Simulation summary

We ran LDA on Nb2CN in Pmma, #51 and found that its density of electronic states g(E) within roughly 0.2 eV on either side of the Fermi level is 0.472 states/eV per atom.
When D019 Sc3In is calculated with r2SCAN, the ρ is 4.464 g/cc, the average nearest-neighbor distance is 3.173 Å, the lattice parameter a is 6.437 Å, the unit-cell parameter c is 5.177 Å and the average distance from the Sc site to its 12 nearest neighbors is 3.205 Å. As measured, it has a density of 4.38 g/cm³ (hexagonal) and a = 6.421, c = 5.183 Å (D0_19).
We ran HSE06 on PtPd2Cu in P4/mmm, #123 and found that its elastic tensor component C13 is 175.1 GPa, its elastic tensor component C33 is 235.6 GPa, its elastic tensor component C44 is 83.03 GPa, its νH is 0.368, its polycrystalline P-wave velocity is 4.355 km s⁻¹ and its polycrystalline transverse sound velocity is 1.990 km s⁻¹.
When CaMoS4 in I4_1/a, #88 is calculated with LDA, the compression modulus is 50 GPa.